{"formula": "PdSb4Si2Ti8", "sg": "C2", "case": "neutral antisite Pd on the Sb sublattice (Pd_Sb), 30-atom cell, from the pure elements", "xc": "HSE06 hybrid DFT", "remark": "doubtful: it includes the strain energy of another functional's geometry", "formation enthalpy [eV]": 1.6}
{"formula": "Mn2S4V", "sg": "C2/m", "xc": "DFT (PBEsol)", "lattice parameter a [Å]": 11.98, "b-axis length [Å]": 3.210, "c-axis lattice parameter [Å]": 5.845, "ρ [g/cc]": 4.813, "mean nearest-neighbour distance [Å]": 2.290, "conventional unit-cell parameter β [°]": 117.4}
{"formula": "ScCuSSe", "sg": "C2/m", "case": "(110) surface, 10.7 Å film", "xc": "HSE06 hybrid DFT", "calculated direct gap Eg,dir [eV]": 2.368}
{"formula": "ordered Mg0.5Hg0.5O", "sg": "R-3m", "case": "Cu on the Mg site (Cu_Mg), 1 in 13", "xc": "optPBE-vdW", "remark": "doubtful", "calculated largest spacing between adjacent energy levels near the Fermi level [eV]": 0.680}
{"formula": "AgCl2K5O2", "sg": "Cmmm", "xc": "HSE06 hybrid DFT", "calculated largest spacing between adjacent energy levels near the Fermi level [eV]": 3.179, "calculated energy of the lowest unoccupied state relative to the highest occupied state [eV]": 3.179}
{"formula": "N3Y4Zn", "sg": "P6_3/mmc", "case": "neutral N self-interstitial (N_i), 48-atom cell", "xc": "r2SCAN meta-GGA", "near-Fermi-level density of states (DOS, window half-width ≈ 0.4 eV) [states/eV per atom]": 0.345}
{"formula": "GaZr2", "sg": "P6_3/mmc", "case": "(11-20) slab, 9.6 Å film", "xc": "DFT-LDA", "work function [eV]": 4.3}
{"formula": "HfMn2P2", "case": "(100) film, about 8 Å thick (on the ordered crystal's own axes), with Fe for the outermost Mn", "xc": "r2SCAN meta-GGA", "remark": "doubtful", "magnetic moment [μB/atom]": 0.2}
{"formula": "CuGa4Ni2Y", "sg": "R-3m", "case": "(11-20) slab, 10.1 Å film", "xc": "DFT-LDA", "work function [eV]": 4.5}
{"formula": "ordered GaAs0.875Sb0.125", "sg": "P3m1", "case": "neutral As self-interstitial (As_i), 48-atom cell, from the pure elements", "xc": "SOGGA", "remark": "doubtful: it includes the strain energy of another functional's geometry", "formation enthalpy [eV]": 2.4}
{"formula": "Al2Se2Te", "sg": "I4_1md", "xc": "MS0", "cell volume per atom [A^3/atom]": 29}
{"formula": "Se2SnTa", "sg": "P-6m2", "case": "(11-20) slab, 8.5 Å film", "xc": "DFT (PBEsol)", "surface energy per unit area [J m⁻²]": 1.0}